Calculated properties

## β-Si$_{3}$N$_{4}$(0001) with 6.0 NH$_{2}$/nm² and 6.0 NH/nm², band of the wag of CH2 bonded to C and Si (mixed with the rock of CH3 bonded to C; one mode per cell) at the reacting site after the step N-H* + Si(nPr)Cl3 → N-Si(nPr)Cl2* + HCl, 1.5 nm² per periodic cell
rev-vdW-DF2 results
remark: not checked against measurements; the product may have lower forms
I$_{IR}$ per cell (E ⊥ surface): 0.3 km/mol